DFT-r2SCAN predicts that interstitial W in amorphous Si3N4 (net charge 0, mean of the cells) (remark: a learned potential made the glass; a saddle is unconfirmed) has a Bader charge of W at the transition state of migration of 1.16 e, a total spin magnetic moment at the top of the migration barrier of 1 μB, a NN distance of W (migration transition state, TS) of 2.06 Å and a saddle-point strain energy of the amorphous network during migration of 8.65 eV.